Computed values

InGaNSb (P3m1) by v2-sregTM → average DOS within approximately ±0.2 eV of the Fermi level 0.284 states/eV per atom
Co4Ni5In intermetallic (P4/mmm) by MACE-MPA-0 (machine-learned potential) → elastic stiffness constant C44 112.5 GPa, Poisson's ratio (Hill) 0.309, longitudinal sound velocity v_l (polycrystalline) 5.607 km/s, transverse sound velocity v_t of the polycrystalline aggregate 2.949 km/s, elastic Debye temperature θ_D 429.6 K